Computed values

Pb5S2Se2Te (R3m); r2SCAN (remark: doubtful); mh* (harmonic average over directions): 0.148 m_0
ZrIrCoAl (F-43m), +2.4% biaxial strain in the (001) plane; PBEsol; volume: 15.0 A^3/atom
ZnCd2S2Te (Cm); PBEsol; mixing energy relative to Zn3S2Te and Cd3S2Te in the Imm2 structure: 12.12 meV per atom
ZnSc2O4 spinel; mBJ; mh* (harmonic average over directions): 1.299 m_0
Cu2GaBS4 (I-4), +3% uniaxial strain along [100]; HSE06; c lattice constant: 9.697 Å; crystallographic density Dx: 4.186 g/cc; nearest-neighbor distance averaged over all atoms: 2.083 Å; distance from gallium to the closest atom in its first coordination shell: 2.289 Å; first-shell Ga bond distance (max.): 2.294 Å; strain averaged over the two transverse directions: -0.984 %
ZnSnP2 (P-4m2), +1% (001) biaxial strain; r2SCAN; a-axis length: 4.042 Å; c lattice constant: 5.576 Å; crystallographic density Dx: 4.484 g/cc; nearest-neighbor distance averaged over all atoms: 2.420 Å; distance from phosphorus to the closest atom in its first coordination shell: 2.383 Å; first-shell P bond distance (max.): 2.532 Å; vs experiment: unstrained ZnSnP2 (chalcopyrite, I-42d): density = 4.52 g/cm³ (298 K, X-ray)
Ga4NP2Sb (P3m1), +2% uniaxial strain along [1-100]; AM05; DOS within ~0.2 eV of EF: 0.111 states/eV per atom
RbClF (I4/mmm); SevenNet-0 (machine-learned potential); formation energy from the elements: -1.83 eV per atom
Li2BaGeO4 (I-42m); PBEsol; formation energy from the elements: -2.25 eV per atom
La2Co2O3S2 (I4/mmm); rev-vdW-DF2+SOC (remark: not the ground state); DOS within ~0.2 eV of EF: 0.496 states/eV per atom; maximum atom-resolved spin moment: 2.269 μB; largest single-atom μ_orb (magnitude): 0.071 μB
hexagonal OsB2; mBEEF; formation energy from the elements: -0.11 eV per atom
GaAl3P3Sb (Amm2); r2SCAN+SOC; mh* (harmonic average over directions): 0.211 m_0